Computed values

At the transition-state theory on ωB97M-V//r²SCAN+rVV10 level, the reaction O-H* + MoCp2H2 → O-MoH(C5H5)2* + H2 (MoCp2H2 = bis(cyclopentadienyl)dihydridomolybdenum) on SiOCH model surface of methylated a-SiO2 (2.8 Si-CH3/nm², 1.4 OH/nm²) (10 Pa gas pressure, 1.45 nm² cell) (remark: r2SCAN+rVV10 missed its lab check on sticking probabilities; one patch of a glass that a learned potential made; the slab may have a lower form; with estimated vibrations) shows a log10 of the net turnover frequency in s⁻¹ at 150 °C, neglecting competing reactions of -14.0, a log10 of the net turnover frequency in s⁻¹ at 250 °C, neglecting competing reactions of -11.5, a log10 of the net turnover frequency in s⁻¹ at 350 °C, neglecting competing reactions of -9.8 and a log10 of the net turnover frequency in s⁻¹ at 450 °C, neglecting competing reactions of -8.5.